formula & space group & functional & ΔEf [eV per atom] \\
\hline
RbLuIn2I6 & R3, #146 & HSE06 hybrid DFT & -1.23 \\
WTiC & P-3m1, #164 & DFT (PBEsol) & -0.49 \\